With rev-vdW-DF2, we obtain for the band of the O-H stretch of weakly hydrogen-bonded OH bonded to Si (the higher in wavenumber of 2 such; one mode per cell) at the reacting site before the step O-HfBr3* + NH3 → O-HfBr2(NH2)* + HBr (earlier: HfBr4 binds at O-H and loses Br as HBr) on Q³ α-cristobalite SiO2(101) surface (4.9 SiOH nm⁻²) (supercell cross-section 1.6 nm²) (remark: not checked against measurements) an infrared intensity (per cell, field normal to the surface) of 1.9 km/mol.